DFT results

We ran optB88-vdW//rev-vdW-DF2 on Al(C2H5)Cp adsorbed on Al/Ni-terminated NiAl(110) (remark: the same calculation in rev-vdW-DF2 missed its lab check) and found that its formation energy w.r.t. Al(s) + CH<sub>4</sub>(g) + H<sub>2</sub>(g) is 5.72 eV.
When F⁻ attack on SiH<sub>3</sub>-Br in water with cleavage of the Si–Br bond (extra explicit waters: 3, etchant: 1 M, mechanism: associative) is calculated with DLPNO-CCSD(T)/CBS//B3LYP-D4 plus ωB97M-V/SMD solvation (remark: this method missed its lab check), the ΔG<sub>RC</sub> relative to isolated reactants (T = 25 °C) is 32.3 kJ mol⁻¹, the relative Gibbs energy of the intermediate adduct (25 °C, separated reactants taken as zero) is -36.0 kJ mol⁻¹ and the G(product complex) − G(separated reactants) at 25 °C is -53.6 kJ mol⁻¹.
When a Si-on-Mg substitution in tetragonal MgF<sub>2</sub> is calculated with DD-RSH-CAM (remark: the host's gap may be too wide), the (0/+2) CTL above the VBM is 10.46 eV and the (0/+2) CTL below the CBM is 3.75 eV.
We ran r²SCAN on an extra Mo atom in organosilicate glass (SiCOH) with one methyl group to each Si (charge +2, Fermi level at mid-gap, mean over cells' lowest sites) (remark: not checked against measurements; the glass is a bond-switching model) and found that its formation energy with μ_Mo = E(bulk Mo) is 6.01 eV and its dissolution energy with respect to a free Mo atom is 0.40 eV.
We ran r²SCAN+rVV10 on a free-standing (0001) film of 6 cation layers cut from layered hexagonal (P63/mmc) ZnO (indexed on a 3.4 × 3.4 × 4.4 Å cell, bare) (remark: not checked against measurements) and found that its cation Bader charge averaged over cation layer 1 on both sides (layer 1 = outermost) is 1.27 e, its cation Bader charge averaged over cation layer 2 on both sides (layer 1 = outermost) is 1.29 e and its cation Bader charge averaged over cation layer 3 on both sides (layer 1 = outermost) is 1.29 e.
We ran ωB97M-V//ωB97X-D3(BJ) on the gas-phase dissociative ionization e⁻ + SiH3(dmae) → SiH3⁺ + dmae + 2 e⁻ (dmae: 2-dimethylaminoethoxo) (remark: not checked against measurements) and found that its E<sub>th</sub> (thermochemical, 0 K) is 12.72 eV.
We ran transition-state theory on CCSD(T)//PBE0-D3(BJ) on the gas-phase reaction SiCl3(NHEt) → SiCl3(NH2) + C2H4 (remark: not checked against measurements) and found that its log10 of the high-pressure-limit rate constant in s⁻¹ at 200 °C is -21.3, its log10 of the high-pressure-limit rate constant in s⁻¹ at 300 °C is -15.2 and its log10 of the high-pressure-limit rate constant in s⁻¹ at 400 °C is -10.9.
We ran B2GP-PLYP-D3(BJ)//ωB97X-D3(BJ) on gaseous VOF3 (name: trifluorooxovanadium) (remark: not checked against measurements) and found that its vertical ionization energy is 14.45 eV, its adiabatic IP is 13.46 eV, its electron affinity (vertical) is 1.35 eV, its adiabatic EA is 2.34 eV and its VDE of the anion is 2.81 eV.
When an extra Cu atom in amorphous SnO2 (Fermi level at mid-gap) is calculated with PBEsol on r²SCAN geometries (remark: not checked against measurements; a learned potential made the glass), the most stable charge state is 2 e.
We ran scalar-relativistic r²SCAN on a two-atom system of uncharged Te and Hg in free space (lowest-energy state found, with respect to the isolated atoms) (remark: not checked against measurements) and found that its interaction energy at a separation of 2.6 Å is -0.263 eV.
When a Zn atom (bonded to 5 O; to 4 O without the defect; 2.58 Å from the defect) at interstitial H (charge -1; as a hydroxyl; nearest metals Ga at 2.4 Å, Ga at 2.4 Å, Zn at 2.6 Å, Zn at 3.1 Å and Zn at 3.1 Å) in non-crystalline InGaZnO<sub>4</sub> is calculated with HSE06 on r²SCAN geometries (remark: such values missed their lab check; a learned potential made the glass; metals trap two of the electrons, and in HSE06 such forms are almost never as stable as charge +1; includes a lasting rearrangement of the glass), the electric quadrupole interaction constant C_Q(⁶⁷Zn) is 12.7 MHz.
We ran HSE on a Sn-on-P substitution in GaP (in the q = -1 charge state) and found that its shortest Sn–Ga distance around Sn (×4) is 2.49 Å and its stretching force constant between tin and each of its 4 nearest gallium atoms is 9.1 eV/Å².
We ran ωB97M-V//ωB97X-D3(BJ) on the gas-phase dissociative electron attachment e⁻ + Sn(iPr)(NMe2) → Sn(NMe2) + iPr⁻ (remark: not checked against measurements) and found that its E<sub>th</sub> (thermochemical, 0 K) is 2.36 eV.
When the elementary step MoCl<sub>4</sub>* + SiCl<sub>3</sub>* → MoCl<sub>3</sub>* + SiCl<sub>4</sub>* on Si-terminated Mo<sub>3</sub>Si(110) is calculated with optB88-vdW//rev-vdW-DF2 (remark: the same calculation in rev-vdW-DF2 missed its lab check; further bonds break past the saddle), the activation energy relative to the separately adsorbed reactants is 1.07 eV.
We ran PBE0-D3(BJ)/SMD//B3LYP-D4 with 12 explicit outer waters on the reaction [Ru(NH<sub>3</sub>)<sub>2</sub>(H<sub>2</sub>O)<sub>4</sub>]²⁺ ⇌ [Ru(NH<sub>3</sub>)<sub>2</sub>(OH)(H<sub>2</sub>O)<sub>3</sub>]⁺ + H⁺ in aqueous solution (remark: the same calculation in ωB97M-V/SMD missed its lab check; the method's mean absolute error on like measurements is 2.2 log units) and found that its ionisation constant pKa at 25 °C is 8.6.
When an O atom (of a hydroxyl; neighbours Zn at 2.11 Å (which has 5 O), In at 2.19 Å (6 O), In at 2.40 Å (6 O); H at 0.972 Å; 0.97 Å from the defect) at interstitial H (charge -1; as a hydroxyl; nearest metals Zn at 2.2 Å, Zn at 2.4 Å, In at 2.6 Å, In at 2.6 Å and In at 2.7 Å) in In-Zn-O in the amorphous phase (In:Zn at. ratio 1:1) is calculated with HSE06 ΔSCF on r²SCAN geometries (remark: a learned potential made the glass; metals trap two of the electrons, and in HSE06 such forms are almost never as stable as charge +1; includes a lasting rearrangement of the glass; without the cell's charged background, about 0.2 eV higher per unit of positive charge), the E<sub>B</sub>(O 1s) − ⟨E<sub>B</sub>(O 1s, defect-free film)⟩ is 0.46 eV.
When the transition state in the aqueous oxidation of the Ge-Ge bond of GeH2(GeH3)-GeH3 (a cluster model of germanium) by H2O2 with HCl (3 further explicit waters, etchant at 1 mol/L, its parts already together, one-step oxidation; at this point: 2 Ge-O bonds form, Ge-Ge breaks, O-O breaks and H transfer) is calculated with B3LYP-D4/C-PCM, the d(Ge–Ge) for the bond to the leaving group is 2.577 Å, the magnitude of the imaginary wavenumber is 588 1/cm, the forming Ge–O bond distance is 2.623 Å and the angle θ between the incipient bond and the bond to the leaving group (LG) is 55 deg.
When N_O in amorphous In-Ga-Zn-O (In:Ga:Zn = 1:1:4) (O site, originally CN = 4 with r(O–Zn) = 1.99, 2.03, 2.04, 2.09 Å) is calculated with HISS (remark: a learned potential made the glass; not checked against measurements, and a related check on crystals missed; one site in one model), the (−1/+1) CTL below the CBM is 1.36 eV and the (−1/+1) CTL above the VBM is 1.92 eV.
We ran LAK on r²SCAN geometries on R3m InGaZnO<sub>4</sub> with 25% of the In atoms replaced by B (3.1×10²¹ cm⁻³) (layered Ga/Zn ordering, periodically repeated neutral impurities of C<sub>s</sub> symmetry, r2SCAN lattice of the pure host crystal, spin-orbit coupling not included) (remark: not checked against measurements; the host is distorted throughout the cell) and found that its E<sub>V</sub>(doped) − E<sub>V</sub>(undoped) with the host cores aligned is 0.014 eV, its retained spectral weight at the valence band maximum (VBM) is 84 %, its B character at the top of the valence band is 0.0 %, its host-core-aligned shift of the conduction band minimum (CBM) with doping is 0.144 eV, its remaining spectral weight at the bottom of the conduction band is 90 % and its atom-projected weight of B at the conduction band edge E<sub>C</sub> is 1.0 %.
When a P-on-N substitution in β-Si<sub>3</sub>N<sub>4</sub> (charge +1, spin 1/2, on the N site with 3 Si at a mean 1.73 Å, about C3h symmetry, nucleus: P with 3 Si at 2.12 to 2.13 Å, part of the defect and with the most spin) is calculated with r²SCAN on HSE06 geometries (remark: this charge is never the stable one), the N↑ − N↓ in the atom's Voronoi cell is 0.629 electrons.
We ran DFT-LDA on the AbA-BcB stacking configuration of an R-type WS<sub>2</sub>-on-MoS<sub>2</sub> bilayer (stacking order: bottom → top, anions: uppercase, lattices: strained to match, doping: symmetric dual gate, carrier temperature: 300 K, geometry: fixed) (remark: not checked against measurements) and found that its fraction of carriers in layer 1 from the bottom at a hole density of 3×10¹³ cm⁻² is 0.43, its fraction of carriers in layer 2 from the bottom at a hole density of 3×10¹³ cm⁻² is 0.57, its fraction of carriers in layer 1 from the bottom at a hole density of 1×10¹³ cm⁻² is 0.42, its fraction of carriers in layer 2 from the bottom at a hole density of 1×10¹³ cm⁻² is 0.58, its fraction of carriers in layer 1 from the bottom at a hole density of 0.3×10¹³ cm⁻² is 0.42 and its fraction of carriers in layer 2 from the bottom at a hole density of 0.3×10¹³ cm⁻² is 0.58.
When Cu(Pd) Σ11 (113)/[1-10] symmetric tilt grain boundary, fcc Cu host with Pd at the boundary (0.85 nm² per solute atom) is calculated with r²SCAN (remark: not checked against measurements), the solute segregation energy at the as-cleaved fracture surface, no redistribution to more stable sites, relative to a substitutional site in bulk Cu (negative means attraction to the surface) is -0.08 eV.
When BBB* → B2* + B* on Rh(111) is calculated with harmonic transition-state theory on RPBE//rev-vdW-DF2, the log10(k<sub>1</sub>/s⁻¹), forward step, T = 200 °C is 6.6, the log10(k<sub>1</sub>/s⁻¹), forward step, T = 300 °C is 7.7, the log10(k<sub>1</sub>/s⁻¹), forward step, T = 400 °C is 8.5 and the log₁₀(k_−1/s⁻¹), reverse step, per site with θ = 1 for each reacting adsorbate, T = 300 °C is 8.9.
We ran RPBE//rev-vdW-DF2 on the dissociation of adsorbed N<sub>2</sub>H<sub>4</sub> into adsorbed NH<sub>2</sub>NH and H on NH-precovered Ir(111) (7.8 NH per nm²) (periodic surface cell of 1.03 square nanometres) (remark: any barrier to entering the layer is left out) and found that its energy of the activated complex relative to the reactant in the gas phase is 1.18 eV.